* a free-standing (001) film of 6 cation layers cut from antipolar orthorhombic (Pbca) Hf0.5Zr0.5O2, indexed on a 10.0 × 5.2 × 5.1 Å cell, Hf and Zr in alternate planes, bare, doped with 2 Gd for Hf and 1 O vacancy per 53 Å² cell, dopants in the middle layers: one-shot HSE06 on r²SCAN+rVV10 orbitals and geometries (remark: not checked against measurements; the doped film is only metastable; the k-mesh can miss a band edge; 4f levels left out) higher of the two faces' vacuum levels minus the valence band edge energy 7.81 eV, lower of the two faces' vacuum levels minus the valence band edge energy 7.31 eV, electron affinity (EA) at the higher-vacuum-level face 2.80 eV, electron affinity E_ea of the termination with the lower vacuum energy 2.30 eV, theoretical band gap (counting any surface states) 5.02 eV
* unsupported (100) nanosheet comprising 8 cationic layers of t-HfO2 (P42/nmc), indexed on a 3.6 × 3.6 × 5.2 Å cell, 2×1 cell, bare: r²SCAN+rVV10 (remark: the same calculation in HSE06 missed its lab check; it may have no barrier to the lower form; only metastable; the k-mesh can miss a band edge) ionisation energy from the bulk band edge (face with the higher vacuum level) 8.74 eV, IP (bulk VBM, lower-vacuum-level side) 7.15 eV
* M-phase (P21/c) ZrO2 (111) film with 6 layers of metal ions and vacuum on both sides, bare, doped with 2 Gd for Zr and 1 O vacancy per 49 Å² cell, dopants in the middle layers: r²SCAN+rVV10 (remark: not checked against measurements; the k-mesh can miss a band edge; 4f levels left out) higher of the two faces' vacuum levels minus the valence band edge energy 7.11 eV, lower of the two faces' vacuum levels minus the valence band edge energy 6.86 eV, electron affinity (EA) at the higher-vacuum-level face 3.12 eV, electron affinity E_ea of the termination with the lower vacuum energy 2.87 eV, theoretical band gap (counting any surface states) 3.99 eV
* unsupported (001) slab of rutile SnO2 (space group P42/mnm) containing 10 cation layers, with 1 HF taken up on each face per 23 Å² cell: one-shot HSE06 on r²SCAN+rVV10 orbitals and geometries (remark: not checked against measurements; sensitive to the arrangement of H; the k-mesh can miss a band edge) higher of the two faces' vacuum levels minus the valence band edge energy 9.43 eV, lower of the two faces' vacuum levels minus the valence band edge energy 9.37 eV, electron affinity (EA) at the higher-vacuum-level face 6.25 eV, electron affinity E_ea of the termination with the lower vacuum energy 6.19 eV, theoretical band gap (counting any surface states) 3.18 eV
* a free-standing (100) film of 6 cation layers cut from polar orthorhombic (Pca21) ZrO2, polar axis c, 1×2 cell, bare, doped with 1 Ce for Zr per 51 Å² cell, dopants in the second cation layer: r²SCAN+rVV10 (remark: not checked against measurements; the k-mesh can miss a band edge) IE (dopant-side face) 7.52 eV, ionization energy at the surface far from the dopants 7.58 eV, electron affinity of the surface near the dopants 5.45 eV, EA (far face) 5.51 eV, theoretical band gap (counting any surface states) 2.07 eV
* M-phase (P21/c) Hf0.5Zr0.5O2 (-111) film with 5 layers of metal ions and vacuum on both sides, Hf and Zr in alternate planes, with 4 × (O replaced by NH) on each face per 44 Å² cell: one-shot HSE06 on r²SCAN+rVV10 orbitals and geometries (remark: not checked against measurements; sensitive to the arrangement of H; the k-mesh can miss a band edge) VBM depth below the mean vacuum level of the two faces 5.34 eV, mean of the top- and bottom-surface EAs 0.76 eV
* Pca2_1 HfO2 (010) slab in vacuum (6 cation layers), polar axis c, 2×1 cell, bare, doped with 1 Ti for Hf per 53 Å² cell, dopants in the middle layers: r²SCAN+rVV10 (remark: not checked against measurements; the k-mesh can miss a band edge) ionisation potential at the surface with the higher vacuum level before doping 8.17 eV, E_vac − E_VBM at the face with the lower vacuum level before doping 8.12 eV, electron affinity at the face with the higher pre-doping vacuum level 5.23 eV, χ, face with the lower vacuum level pre-doping 5.18 eV, theoretical band gap (counting any surface states) 2.94 eV
* a free-standing (001) film of 6 cation layers cut from monoclinic (P21/c) ZrO2, 2×1 cell, bare, doped with 1 Ta for Zr and 1 N for O per 54 Å² cell, dopants in the middle layers: r²SCAN+rVV10 (remark: not checked against measurements; the k-mesh can miss a band edge) higher of the two faces' vacuum levels minus the valence band edge energy 8.06 eV, lower of the two faces' vacuum levels minus the valence band edge energy 7.89 eV, electron affinity (EA) at the higher-vacuum-level face 4.04 eV, electron affinity E_ea of the termination with the lower vacuum energy 3.87 eV, theoretical band gap (counting any surface states) 4.02 eV
* a free-standing (0001) film of 6 cation layers cut from hexagonal (P-3m1) La2O3, indexed on a 3.9 × 3.9 × 6.1 Å cell, 2×2 cell, bare, doped with 1 Lu for La per 53 Å² cell, dopants in the middle layers: r²SCAN+rVV10 (remark: not checked against measurements; the k-mesh can miss a band edge; 4f levels left out) higher of the two faces' vacuum levels minus the valence band edge energy 5.72 eV, lower of the two faces' vacuum levels minus the valence band edge energy 5.49 eV, electron affinity (EA) at the higher-vacuum-level face 1.55 eV, electron affinity E_ea of the termination with the lower vacuum energy 1.31 eV, theoretical band gap (counting any surface states) 4.18 eV
* a free-standing (111) film of 6 cation layers cut from monoclinic (P21/c) ZrO2, bare, doped with 2 N for O and 1 O vacancy per 49 Å² cell, dopants in the second cation layer: one-shot HSE06 on r²SCAN+rVV10 orbitals and geometries (remark: not checked against measurements; includes a lasting rearrangement of the host; includes a move of the O vacancy to the surface; the k-mesh can miss a band edge) IE (dopant-side face) 6.87 eV, ionization energy at the surface far from the dopants 7.55 eV, electron affinity of the surface near the dopants 2.04 eV, EA (far face) 2.73 eV, theoretical band gap (counting any surface states) 4.82 eV
* cubic GaN (100) slab model (rock salt, Fm-3m, 8 cation layers, no substrate), 2×2 cell, with 2 H2O taken up on each face per 36 Å² cell: r²SCAN+rVV10 (remark: not checked against measurements; it may have no barrier to the lower form; sensitive to the arrangement of H; only metastable; the k-mesh can miss a band edge) VBM depth below the mean vacuum level of the two faces 1.58 eV, mean of the top- and bottom-surface EAs 0.89 eV, theoretical band gap (counting any surface states) 0.69 eV
* M-phase (P21/c) Hf0.5Zr0.5O2 (-111) film with 6 layers of metal ions and vacuum on both sides, Hf and Zr in alternate planes, with 2 H2O taken up on each face, doped with 2 La for Hf and 1 O vacancy per 44 Å² cell, dopants in the outermost cation layer at the face with the higher vacuum level before doping: r²SCAN+rVV10 (remark: not checked against measurements; includes a lasting rearrangement of the host; sensitive to the arrangement of H; the k-mesh can miss a band edge) ionisation potential at the surface with the higher vacuum level before doping 6.25 eV, E_vac − E_VBM at the face with the lower vacuum level before doping 6.57 eV, electron affinity at the face with the higher pre-doping vacuum level 1.91 eV, χ, face with the lower vacuum level pre-doping 2.23 eV, theoretical band gap (counting any surface states) 4.34 eV